compound	symmetry	system	functional	remark	ΔE<sub>sub</sub> [eV]
HfCo<sub>2</sub>Si<sub>2</sub>	I4/mmm	Ga<sub>Si</sub> center, 1 in every 10 substituted	HSE06	-	1.25
MgZnSi2P4	I-4	Se substituting for P, 1 in 16	GGA-PBEsol	-	0.55
ZnZrHfMg	P4mm	W<sub>Hf</sub> center, 1 in every 8 substituted	GGA-PBEsol	-	1.14
Al<sub>2</sub>Mo<sub>5</sub>Ti	R-3m	Ga<sub>Al</sub> center, 1 in every 8 substituted	PET-OMat-S (machine-learned potential)	-	0.30
SnNiPtSc	F-43m	Mn<sub>Sc</sub> center, 1 in every 8 substituted	MACE-MPA-0 (machine-learned potential)	-	1.80
Ga<sub>3</sub>InP<sub>3</sub>As	Amm2	Ge<sub>Ga</sub> center (next to 1 As and 3 P), 1 in every 12 substituted	HSE06	doubtful	1.89
Pd3In7	Im-3m	Ga substituting for Pd, 1 in 12	r2SCAN+D3(BJ)	doubtful: it includes the strain energy of another functional's geometry	1.81
Hg<sub>2</sub>Cd<sub>4</sub>S<sub>5</sub>Se	P3m1	Bi<sub>Hg</sub> center (next to 1 S and 3 Se), 1 in every 6 substituted	vdW-DF-cx	doubtful: it includes the strain energy of another functional's geometry	0.77